formula  symmetry  system  functional  calculated widest gap near the Fermi level [eV]  calculated gap between filled and empty levels [eV]
Sr2Ca2Sb2O  Imm2  neutral Sr-on-Ca antisite (14-fold site), 35-atom cell  DFT-PBEsol  0.793  0.793